DFT results

PBEsol run on TaTiCo3Al3 in Pmm2 finished: ρ_calc = 7.550 g/cc, nearest-neighbor distance averaged over all atoms = 2.503 Å, cell length a = 2.865 Å, lattice parameter b = 4.168 Å, c = 8.962 Å, average Ti-site bond length (12 nearest neighbors) = 2.727 Å
r2SCAN run on GaAl2Bi3 in P3m1, trigonal finished: ρ_calc = 6.457 g/cc, nearest-neighbor distance averaged over all atoms = 2.752 Å, cell length a = 4.500 Å, c = 22.02 Å, average Bi-site bond length (4 nearest neighbors) = 2.754 Å
r2SCAN run on Zr3CrAl3Si2 in P-62m, hexagonal finished: ρ_calc = 5.027 g/cc, nearest-neighbor distance averaged over all atoms = 2.652 Å, cell length a = 6.608 Å, c = 4.043 Å, average Cr-site bond length (9 nearest neighbors) = 2.654 Å
HSE06 run on HgZn4Se2Te3 in R3m, rhombohedral finished: ρ_calc = 6.000 g/cc, nearest-neighbor distance averaged over all atoms = 2.575 Å, cell length a = 4.276 Å, c = 52.59 Å, average Hg-site bond length (4 nearest neighbors) = 2.769 Å
r2SCAN run on Hf2CN in P4/nmm, tetragonal finished: ρ_calc = 13.28 g/cc, nearest-neighbor distance averaged over all atoms = 2.249 Å
r2SCAN run on MoCu2Al in P4/mmm finished: ρ_calc = 7.942 g/cc, nearest-neighbor distance averaged over all atoms = 2.548 Å, cell length a = 2.771 Å, c = 6.806 Å, average Mo-site bond length (12 nearest neighbors) = 2.722 Å
HSE06+D3 run on NbSBr2 in C2, monoclinic finished: ρ_calc = 4.386 g/cc, nearest-neighbor distance averaged over all atoms = 2.381 Å, cell length a = 13.07 Å, lattice parameter b = 4.915 Å, c = 6.994 Å, β angle of the conventional unit cell = 106.3 deg
PBEsol run on Cr3Ge5Se2Te6 in Cm, monoclinic finished: ρ_calc = 6.439 g/cc, nearest-neighbor distance averaged over all atoms = 2.769 Å, cell length a = 7.036 Å, lattice parameter b = 4.030 Å, c = 26.33 Å, β angle of the conventional unit cell = 94.89 deg
HSE06 run on Ba2ScBiPb2O9 in Cmmm finished: ρ_calc = 8.135 g/cc, nearest-neighbor distance averaged over all atoms = 2.210 Å, cell length a = 5.905 Å, lattice parameter b = 17.81 Å, c = 4.220 Å, average Pb-site bond length (6 nearest neighbors) = 2.123 Å
r2SCAN run on MgTaCo2 in Fm-3m, cubic finished: ρ_calc = 9.925 g/cc, nearest-neighbor distance averaged over all atoms = 2.599 Å, cell length a = 6.002 Å, average Co-site bond length (8 nearest neighbors) = 2.599 Å
r2SCAN run on Nb2W2CN2 in C2, monoclinic, C2 order finished: ρ_calc = 12.13 g/cc, nearest-neighbor distance averaged over all atoms = 2.140 Å, cell length a = 6.134 Å, lattice parameter b = 8.670 Å, c = 6.109 Å, β angle of the conventional unit cell = 90.34 deg
HSE06 run on PbSnMgTe3 in C2/c, monoclinic, C2 order with 71% unlike pairs finished: ρ_calc = 6.541 g/cc, nearest-neighbor distance averaged over all atoms = 3.047 Å
r2SCAN run on ordered SrZn1.5Cd2.5 in P-4m2, tetragonal finished: ρ_calc = 6.406 g/cc, nearest-neighbor distance averaged over all atoms = 2.869 Å, cell length a = 4.572 Å, c = 11.58 Å, average distance from the Cd site to its first coordination shell = 2.837 Å
r2SCAN run on Rb2LaInO4 in P2/m finished: ρ_calc = 5.746 g/cc, nearest-neighbor distance averaged over all atoms = 2.452 Å, cell length a = 6.075 Å, lattice parameter b = 3.566 Å, c = 6.843 Å, β angle of the conventional unit cell = 107.7 deg
HSE06 run on zinc-blende CdS, +3% uniaxial strain along [110] finished: ρ_calc = 4.670 g/cc, nearest-neighbor distance averaged over all atoms = 2.551 Å, distance from sulfur to the closest atom in its first coordination shell = 2.551 Å, d_max from S to its first coordination shell = 2.562 Å, average lateral strain = -1.078 %; vs measured: unstrained CdS (cubic, F-43m): density = 4.82 g/cm³
PBEsol run on CaUSi4 in Cm, monoclinic (remark: not the ground state) finished: ρ_calc = 5.886 g/cc, nearest-neighbor distance averaged over all atoms = 2.537 Å, cell length a = 7.925 Å, lattice parameter b = 7.905 Å, c = 14.59 Å, β angle of the conventional unit cell = 105.5 deg